HSE06 predicts that CoWTaTi in #216 has an electronic density of states near the Fermi level (within about 0.4 eV) of 0.367 states/eV per atom.
PBEsol gives ordered Pd2AgAl0.5Ga0.5 in #47 (2 + 2 superlattice) an electronic density of states near the Fermi level (within about 0.4 eV) of 0.292 states/eV per atom.
PBEsol predicts that MoCrCN in #164 has an electronic density of states near the Fermi level (within about 0.4 eV) of 0.399 states/eV per atom.
r2SCAN+rVV10 gives Pt2YB2C in #139 an electronic density of states near the Fermi level (within about 0.4 eV) of 0.302 states/eV per atom.